Calculated properties

Formula  Symmetry  System  Theory  Remark  Formation energy [eV]
Hf1 Pt2 Se8 Ti1  C2, No. 5  neutral Hf_Pt (site 2 of 2), vs. pure elements, 36 atoms/cell  LDA  doubtful: it includes the strain energy of another functional's geometry  -2.9
Mo1 N6 Nb2 Zr3  P-6m2, No. 187  neutral Mo_Zr (site 2 of 2), vs. pure elements, 48 atoms/cell  MACE-MPA-0 (machine-learned potential)  -  3.0
N2 Ti1 Zn1  I-42d, No. 122  neutral V_Zn, vs. pure elements, 40 atoms/cell  PBEsol  -  5.2
La3 Sc1 Te6 Y2  C2/m, No. 12  neutral Sc_Y, vs. pure elements, 36 atoms/cell  HSE06  doubtful: it includes the strain energy of another functional's geometry  0.7
Ag2 As1 S4 Zn1  I-4, No. 82  neutral V_Ag (site 1 of 2), vs. pure elements, 32 atoms/cell  r2SCAN+D3(BJ)-ATM  -  0.2
C5 Hf6 N2 Ti1  Cm, No. 8  neutral V_C (site 1 of 5), vs. pure elements, 42 atoms/cell  HSE06  doubtful: it includes the strain energy of another functional's geometry  1.4
F6 Sr1 V1 Zn1  P312, No. 149  neutral Cu_i, vs. pure elements, 27 atoms/cell  SOGGA  doubtful: it includes the strain energy of another functional's geometry  2.6
half-Heusler YPdBi  -  neutral V_Bi, vs. pure elements, 24 atoms/cell  r2SCAN  -  3.8
Ir1 Ni1 Si1  P4/nmm, No. 129  neutral V_Ir, vs. pure elements, 24 atoms/cell  r2SCAN  -  0.5
As7 Ga2 In5  P1, No. 1  neutral In_As (site 4 of 7), vs. pure elements, 28 atoms/cell  PBEsol  doubtful  2.0
Hf2 La1 Na1 O6  Imm2, No. 44  neutral La_Hf, vs. pure elements, 30 atoms/cell  r2SCAN  -  5.0
Se8 Ta3 W1  -  neutral V_Ta (site 1 of 3) in a sheet, vs. pure elements, 36 atoms/cell  r2SCAN  -  5.1
PtNi3GeSi3  R3  neutral Si vacancy, 32-atom cell, from the pure elements  r2SCAN+SOC  doubtful: it includes the strain energy of another functional's geometry  -1.4
Ge1 P2 Zr4  P21/m, No. 11  neutral V_P, vs. pure elements, 28 atoms/cell  r2SCAN  -  3.9
Ir1 Ni1 O6 Ra2  Fm-3m, No. 225  neutral V_O, vs. pure elements, 30 atoms/cell  N12  doubtful: it includes the strain energy of another functional's geometry  3.2
Al1 N2 Sc1  P2/m, No. 10  neutral V_Sc (site 1 of 2), vs. pure elements, 24 atoms/cell  r2SCAN-L  doubtful: it includes the strain energy of another functional's geometry  8.5
Li1 Pd1 Sc1 Sn1  F-43m, No. 216  neutral V_Sn, vs. pure elements, 32 atoms/cell  r2SCAN  -  3.9
In3 Pd7  C2/m, No. 12  neutral V_Pd (site 1 of 4), supercell size: 30 atoms, chemical potential limit: Pd-rich  PBEsol  doubtful: it relaxed to a cell whose proportions differ from the given one's by over 8%  1.4
Ge1 S2 Se2 Sn1  P3m1, No. 156  neutral Se_Ge, vs. pure elements, 24 atoms/cell  r2SCAN  doubtful: it includes the strain energy of another functional's geometry  1.2
Pt2 Se10 Ta2 Zr1  P-3m1, No. 164  neutral V_Pt, vs. pure elements, 45 atoms/cell  PET-OMAD-S (machine-learned potential)  doubtful: it includes the strain energy of another functional's geometry  3.2
Cr1 Mo1 Pt14  P4/mmm, No. 123  neutral Cr_Pt (site 3 of 5), vs. pure elements, 32 atoms/cell  optB86b-vdW  doubtful: it includes the strain energy of another functional's geometry  -1.3
Hf1 Se8 Zr3  R-3m, No. 166  neutral Li_i, vs. pure elements, 24 atoms/cell  SOGGA  doubtful: it includes the strain energy of another functional's geometry  -1.8
Mn1 O6 Pd2  P-31m, No. 162  neutral V_Pd, vs. pure elements, 27 atoms/cell  PBEsol  doubtful: it includes the strain energy of another functional's geometry  3.6
O6 Pb1 Ru2 Zr1  R3, No. 146  neutral V_Pb, vs. pure elements, 40 atoms/cell  LDA  doubtful: it includes the strain energy of another functional's geometry  1.6